Computed values

clean AlN(10-10) surface, recoil ejection of Al from the surface, Al held by 3 Al-N bonds to the surface, 0.21 Å below the outermost atom, knocked at 50° to the outward normal with a random open azimuth, 22.91 eV recoil, single trajectory, 0.93 nm² slab cell, 0 K; r2SCAN molecular dynamics; force on aluminum directed back towards the surface at 6.52 fs 1.46 eV/Å; force on aluminum directed back towards the surface at 12.84 fs 1.79 eV/Å; force on aluminum directed back towards the surface at 19.57 fs 2.67 eV/Å; force on aluminum directed back towards the surface at 27.65 fs 2.70 eV/Å; force on aluminum directed back towards the surface at 36.16 fs 2.42 eV/Å; force on aluminum directed back towards the surface at 46.05 fs 2.64 eV/Å